We ran LDA on Cd4 S2 Se1 Te1 in Pmm2 (Pm order with 62% unlike pairs) (remark: doubtful: it includes the strain energy of another functional's geometry) and found that its total energy with respect to the Pm configuration with 46% unlike-atom pairs is 6.535 meV per atom.

We ran PBEsol on In8P3As5 in Pm (Pm order with 50% unlike pairs) and found that its total energy with respect to the Pm configuration with 46% unlike-atom pairs is -1.549 meV per atom.

We ran LDA on Al4AsPSb2 in Fmm2 (remark: doubtful: it includes the strain energy of another functional's geometry) and found that its total energy with respect to the Pm configuration with 46% unlike-atom pairs is -0.984 meV per atom.

We ran PBEsol on Ca1 Cd2 O4 Zn1 in Pm (Pm order with 62% unlike pairs) (remark: doubtful: it includes the strain energy of another functional's geometry) and found that its total energy with respect to the Pm configuration with 46% unlike-atom pairs is 2.061 meV per atom.